unsupported (110) nanosheet comprising 8 cationic layers of t-HfO2 (P42/nmc), Miller indices referred to a 3.6 × 3.6 × 5.2 Å cell, 2 H2O adsorbed per 26 Å² surface cell on each side by r²SCAN+rVV10 (remark: not checked against measurements; it may have no barrier to the lower form; only metastable) → surface stress along the cell's 5.04 Å edge (positive if tensile) -0.96 N/m, surface stress perpendicular to the cell's 5.04 Å edge (positive if tensile) 0.28 N/m, magnitude of the shear surface stress along the cell's 5.04 Å edge 0.01 N/m
free-standing (100) slab of polar orthorhombic (Pca21) Hf0.5Zr0.5O2 with 6 cation layers, c-axis polarization, plane-by-plane Hf/Zr alternation, top and bottom each with 2 NH in place of O per 26 Å² cell by r²SCAN+rVV10 (remark: not checked against measurements) → surface stress along the cell's 5.04 Å edge (positive if tensile) -2.23 N/m, surface stress perpendicular to the cell's 5.04 Å edge (positive if tensile) -2.31 N/m, magnitude of the shear surface stress along the cell's 5.04 Å edge 3.70 N/m